Computed values

Within PBEsol on HSE06 geometries, the fluorine–iron complex (F$_\text{O}$–Fe$_\text{Ga}$) in beta-Ga$_{2}$O$_{3}$ (charge +1, spin 5/2, on the O site with 3 Ga at a mean 1.91 Å and the Ga site with 6 O at a mean 2.00 Å, about C1 symmetry, nucleus: Ga with 4 O at 1.83 to 1.86 Å, 3.35 Å from the atom with the most spin) (remark: the isotropic part lacks core polarization) is found to have an isotropic hyperfine parameter a(⁶⁹Ga) of 11.2 MHz and an anisotropic part (A∥ − a$_{iso}$)/2 of the ⁶⁹Ga hyperfine interaction of 1.05 MHz.
Within DD-PBE0 on HSE06 geometries, the cadmium–vacancy complex (Cd$_\text{Ga}$–V$_\text{N}$) in Ga1 N1 (charge +1, spin 1/2, about Cs symmetry, nucleus: Ga with 4 N at 1.93 to 1.99 Å, 5.16 Å from the atom with the most spin) (remark: this charge is never the stable one; rough, as it's sensitive to the k-mesh; the isotropic part lacks core polarization) is found to have an isotropic hyperfine parameter a(⁶⁹Ga) of 23.6 MHz and an anisotropic part (A∥ − a$_{iso}$)/2 of the ⁶⁹Ga hyperfine interaction of 1.54 MHz.
The oxygen–silicon complex (O$_\text{As}$–Si$_\text{Ga}$) in As1 Ga1 (charge +1, spin 1/2, about C1 symmetry, nucleus: Ga with 4 As at 2.45 to 2.46 Å, 4.08 Å from the atom with the most spin) was studied in r²SCAN on HSE06 geometries (remark: this charge is never the stable one; the isotropic part lacks core polarization; in a test radical the isotropic part was over 25% off the all-electron value), where its isotropic hyperfine parameter a(⁶⁹Ga) equals 107 MHz and its anisotropic part (A∥ − a$_{iso}$)/2 of the ⁶⁹Ga hyperfine interaction equals 5.75 MHz.